Calculated properties

ordered Hg0.5Zn0.5S [P3m1, no. 156], P3m1-ordered, unlike-pair fraction 12% by PET-OMat-S (machine-learned potential) -> energy difference ΔE with respect to the P3m1 arrangement having 25% dissimilar-atom pairs -0.786 meV per atom
Ga4SSe2Te [P3m1, no. 156], P3m1-ordered, unlike-pair fraction 0% by r²SCAN+D4 (remark: doubtful: it includes the strain energy of another functional's geometry) -> energy difference ΔE with respect to the P3m1 arrangement having 25% dissimilar-atom pairs -0.253 meV per atom